HSE06 gives tantalum substituting for niobium (next to 12 Al) in Ti3Nb3Al10 (Cmmm) (sublattice concentration 1/6) a density of states N(E) averaged over approximately E_F ± 0.4 eV of 0.356 states/eV per atom.

r²SCAN+rVV10 gives InAlTe3 (R3m) (remark: doubtful: the result may have an error that comes from the set-up or the analysis) a density of states N(E) averaged over approximately E_F ± 0.4 eV of 0.289 states/eV per atom.

GGA-PBEsol predicts that nickel substituting for aluminum in BaSrPdAl (R3m) (sublattice concentration 1/7) has a density of states N(E) averaged over approximately E_F ± 0.4 eV of 0.873 states/eV per atom.

r²SCAN+rVV10 gives Y2Mn2Ga2B (C2/m) a density of states N(E) averaged over approximately E_F ± 0.4 eV of 0.582 states/eV per atom.

r²SCAN+SOC gives indium substituting for gallium in HfTaGaC (P-3m1) (sublattice concentration 1/8) a density of states N(E) averaged over approximately E_F ± 0.4 eV of 0.300 states/eV per atom.

HSE06 gives Ge3C2 (I-4m2) a density of states N(E) averaged over approximately E_F ± 0.4 eV of 0.037 states/eV per atom.

rev-vdW-DF2 predicts that neutral antisite vanadium on the ruthenium sublattice in TiV2Ru (F-43m) (32-atom host supercell) has a density of states N(E) averaged over approximately E_F ± 0.4 eV of 1.234 states/eV per atom.

GGA-PBEsol gives Mg2Ni3As (P6_3/mmc) a density of states N(E) averaged over approximately E_F ± 0.4 eV of 0.512 states/eV per atom, a Hill shear modulus of 73.93 GPa, an aggregate Young's modulus Y (VRH) of 187.0 GPa, an elastic stiffness constant C11 of 232.5 GPa, an elastic stiffness constant C12 of 78.53 GPa and an elastic stiffness constant C13 of 73.67 GPa.

r²SCAN predicts that Hf3Ta3ZrV2 (R3) has a density of states N(E) averaged over approximately E_F ± 0.4 eV of 1.195 states/eV per atom.

r²SCAN predicts that a neutral carbon interstitial defect in Zr4FeGa (P4/mcc) (24-atom host supercell) has a density of states N(E) averaged over approximately E_F ± 0.4 eV of 1.025 states/eV per atom.

r²SCAN gives β-LiPb (Pm-3m) a density of states N(E) averaged over approximately E_F ± 0.4 eV of 0.311 states/eV per atom.

HSE12 predicts that Ta substituting for Y in YIr2 (P63/mmc) (8.33% Ta) has a density of states N(E) averaged over approximately E_F ± 0.4 eV of 0.381 states/eV per atom.

HSE06+D3(BJ) gives selenium substituting for tellurium in VSiTe (P4/nmm) (sublattice concentration 1/8) a density of states N(E) averaged over approximately E_F ± 0.4 eV of 0.395 states/eV per atom.

r²SCAN predicts that nickel substituting for silicon (next to 3 Fe) in Zr3FeSi3 (C2/m) (sublattice concentration 1/18) (remark: doubtful) has a density of states N(E) averaged over approximately E_F ± 0.4 eV of 0.513 states/eV per atom, an electron spin polarization in an energy window around E_F of -6.72 %, a M_tot per cell of 8.099 μB and a maximum local spin moment of 2.383 μB.

HSE06 gives a neutral carbon interstitial defect in Zr2NiAu3Al2 (P3m1) (32-atom host supercell) a density of states N(E) averaged over approximately E_F ± 0.4 eV of 0.303 states/eV per atom.

r²SCAN gives Pd3Cu7 (P-1) a density of states N(E) averaged over approximately E_F ± 0.4 eV of 0.335 states/eV per atom.

HSE06 predicts that a neutral silicon vacancy defect in CaIrCoSi2 (I-4m2) (25-atom host supercell) has a density of states N(E) averaged over approximately E_F ± 0.4 eV of 0.360 states/eV per atom.

GGA-PBEsol predicts that Re substituting for Mo in MoNi2Si3 (R3m) (1 in 4) has a density of states N(E) averaged over approximately E_F ± 0.4 eV of 0.497 states/eV per atom.

N12 predicts that Ti substituting for Mo in Hf2MoZn2 (Cmmm) (1 in 7) has a density of states N(E) averaged over approximately E_F ± 0.4 eV of 0.821 states/eV per atom.

GGA-PBEsol predicts that tungsten substituting for palladium in B20 PdAl (sublattice concentration 1/16) has a density of states N(E) averaged over approximately E_F ± 0.4 eV of 0.345 states/eV per atom.

GGA-PBEsol predicts that HfZrZn4 (F-43m) has a density of states N(E) averaged over approximately E_F ± 0.4 eV of 0.940 states/eV per atom.

r²SCAN gives Pd15CuIn4 (P4/mmm) a density of states N(E) averaged over approximately E_F ± 0.4 eV of 0.743 states/eV per atom.

r²SCAN+rVV10 gives Hf3Zr5Au8In4 (Amm2) a density of states N(E) averaged over approximately E_F ± 0.4 eV of 0.527 states/eV per atom and a mixing energy relative to Hf2Au2In and Zr2Au2In in the P42/mnm structure of 1.163 meV/atom.

PBEsol+SOC predicts that FeCoNi3 (Cm) has a density of states N(E) averaged over approximately E_F ± 0.4 eV of 1.090 states/eV per atom, a maximum local spin moment of 2.675 μB and a max. abs. orbital moment on a single atom of 0.072 μB.

r²SCAN gives zinc substituting for cobalt in inverse Heusler Mn2CoGe (F-43m) (with 12.5% zinc) (remark: doubtful) a density of states N(E) averaged over approximately E_F ± 0.4 eV of 0.539 states/eV per atom, an electron spin polarization in an energy window around E_F of 16.26 %, a M_tot per cell of 21.26 μB and a maximum local spin moment of 3.503 μB.

GGA-PBEsol gives BaLaTi2O6 (P4/mmm) a density of states N(E) averaged over approximately E_F ± 0.4 eV of 0.259 states/eV per atom.

r²SCAN gives a neutral carbon interstitial defect in Ba2TaRuO6 (P4/mmm) (30-atom host supercell) a density of states N(E) averaged over approximately E_F ± 0.4 eV of 0.069 states/eV per atom, an electron spin polarization in an energy window around E_F of -58.57 %, a M_tot per cell of 1 μB and a maximum local spin moment of 0.519 μB.

r²SCAN+SOC predicts that Ag substituting for W in β-WB (Cmcm) (1 in 14) has a density of states N(E) averaged over approximately E_F ± 0.4 eV of 0.347 states/eV per atom.

r²SCAN predicts that IrPt4Pd3 (C2/m) has a density of states N(E) averaged over approximately E_F ± 0.4 eV of 1.390 states/eV per atom.

r²SCAN gives Sc2PAs (R-3m) a density of states N(E) averaged over approximately E_F ± 0.4 eV of 0.117 states/eV per atom.

HSE06 predicts that a neutral Ni vacancy in YNi2Ga (P63/mmc) (32-atom cell) has a density of states N(E) averaged over approximately E_F ± 0.4 eV of 0.448 states/eV per atom.

GGA-PBEsol gives neutral antisite ruthenium on the iridium sublattice (site 2 of 2) in RuIr3O8 (Immm) (24-atom host supercell) a density of states N(E) averaged over approximately E_F ± 0.4 eV of 0.484 states/eV per atom.